Computed values

ScHfAu₄ intermetallic (P4/mmm, No. 123) / HSE06 / ΔEf: -0.75 eV/atom
Zr₃SSe₃Te₂ (P3m1, No. 156) / rVV10 / single-crystal elastic constant C33: 43.10 GPa / single-crystal elastic constant C44: 10.88 GPa / Poisson's ratio (Voigt–Reuss–Hill average): 0.250
ZnB₂SiO₆ (R3̄, No. 148) / PBEsol / CBM effective mass: 0.69 mₑ
AgCu2Al (P4/mmm) / PBEsol (remark: without LO-TO splitting) / highest Γ-point phonon frequency: 266 cm^-1
VNb₃C₂N₂ (P3m1, No. 156) / PBEsol / ΔEf: -0.75 eV/atom
CuAgN₂C₂O₂ (C2/m, No. 12) / r²SCAN+D3(BJ) / CBM effective mass: 1.20 mₑ
cristobalite-type BAsO₄, biaxial ε∥ = +1.2%, (110) plane / r²SCAN / lowest optical phonon frequency at Γ (imaginary shown as negative): 206.2 cm^-1 / isotropic average of the lattice thermal conductivity tensor at 300 K: 41.56 W m-1 K-1 / κL (⊥ c, 300 K): 42.70 W m-1 K-1 / c-axis lattice thermal conductivity at 300 K: 39.29 W m-1 K-1 / isotropic average of the lattice thermal conductivity tensor at 300 K in the absence of isotopic disorder: 41.67 W m-1 K-1
YAlCO (P6₃mc, No. 186) / PBEsol / optical birefringence (extraordinary minus ordinary): -0.389
HfRuIBr₅ (Cm, No. 8) / rVV10 (remark: doubtful) / CBM effective mass: 1.01 mₑ
Mg₇Zn intermetallic (Fm3̄m, No. 225) / PBEsol+D3 (remark: doubtful: the k-mesh, or the interpolation on it, may be too coarse) / N(E) within ~0.2 eV of EF: 0.452 states/eV per atom
HgCd₃ZnTe₅ (mercury cadmium zinc telluride) (R3m, No. 160) / PBEsol / volume per atom: 33.0 Å³/atom
MoIr intermetallic (P4/mmm, No. 123) / vdW-DF2 / lowest optical phonon frequency at Γ (imaginary shown as negative): 114.9 cm^-1